compound; symmetry; case; method; remark; result
4H-SiC; -; (H_i–H_i) defect complex, 4H polytype, charge -1, spin 1/2, about C1 symmetry, nucleus: H with 3 Si at 1.90 to 1.97 Å and 3 C at 2.00 to 2.12 Å, part of the defect and with the most spin; DD-PBE0 on HSE06 geometries; this charge is never the stable one; "isotropic ¹H hyperfine coupling a 955 MHz; axial ¹H hyperfine coupling b (A∥ = a + 2b) -0.74 MHz; net spin on the atom (in its Voronoi cell) 0.440 electrons"
α-quartz SiO2; P3221, trigonal; (P_Si–H_i) defect complex, charge -1, spin 1/2, about C1 symmetry, nucleus: H with 1 P at 1.44 Å, part of the defect, 1.44 Å from the atom with the most spin; PBEsol on HSE06 geometries; this charge is never the stable one; "isotropic ¹H hyperfine coupling a 168 MHz; axial ¹H hyperfine coupling b (A∥ = a + 2b) 5.19 MHz; net spin on the atom (in its Voronoi cell) 0.134 electrons"
monoclinic HfO2; P21/c, monoclinic; (La_Hf–H_i) defect complex, charge -1, spin 1/2, about C1 symmetry, nucleus: H with 1 O at 0.98 Å, 1 Hf at 2.37 Å and 1 La at 2.83 Å, part of the defect, 2.37 Å from the atom with the most spin; HSE06 hybrid DFT; this charge is never the stable one; "isotropic ¹H hyperfine coupling a 6.58 MHz; axial ¹H hyperfine coupling b (A∥ = a + 2b) 2.23 MHz; net spin on the atom (in its Voronoi cell) 0.012 electrons; net s spin on the atom (in its PAW sphere) 0.002 electrons"
2H-AlN; -; (O_N–H_i) defect complex, charge +1, spin 1/2, about Cs symmetry, nucleus: H with 3 Al at 1.96 to 2.02 Å and 3 N at 2.08 to 2.14 Å, part of the defect and with the most spin; HSE06 hybrid DFT; this charge is never the stable one; "isotropic ¹H hyperfine coupling a 1110 MHz; axial ¹H hyperfine coupling b (A∥ = a + 2b) 2.60 MHz; net spin on the atom (in its Voronoi cell) 0.528 electrons; net s spin on the atom (in its PAW sphere) 0.291 electrons; net p spin on the atom (in its PAW sphere) 0.002 electrons"